## ordered Ga0.5Al1.5O3 (010) (Cm)
r2SCAN results
surface energy σ: 2.15 J/m2

## Bi2Na6O (100) (C2/m)
r2SCAN results
remark: on (100), next to Na and O
H2 dissociation barrier starting from the gas-phase molecule at the r2SCAN level: 0.24 eV
r2SCAN transition-state energy for H2 dissociation: 0.24 eV
adsorption energy ΔE_ads of H2 dissociated into neighboring fragments, calculated with r2SCAN: -0.35 eV

## MgSn2Se5 (P2/c), interstitial Ag
r²SCAN+rVV10 results
net cell magnetic moment change ΔM for one added Ag atom: 0.00 Bohr magnetons

## Ga4NiSm (Cmcm)
r2SCAN results
atomic volume: 17.2 A^3/atom

## CuMg2O3 (P21/c)
r²SCAN+U+rVV10 results
B0: 168 GPa

## Ga2ZnSiAs4 (P-42m)
r²SCAN+rVV10 results
net spin moment: 0.00 μB/atom

## VBO4 (I-4)
r²SCAN+rVV10 results
B0: 22 GPa

## GeV2F12 (R-3)
r²SCAN+U+rVV10 results
layer exfoliation energy: 14.8 meV/Å^2

## CaBAsO5 (10-2) (P2_1/c)
r2SCAN results
IP: 7.10 eV

## La6Cu5Sb8 (I-4)
PBEsol results
atomic volume: 24.1 A^3/atom

## CrCuO4 (Cmcm)
r²SCAN+rVV10 results
theoretical density: 4.36 g/cm^3
energy above the convex hull of competing phases: 8 meV per atom
cohesive energy Ec: 4.68 eV atom⁻¹

## ScHfTi2N4 (C2/m)
RPBE results
RPBE ΔE_ads(*H): -0.16 eV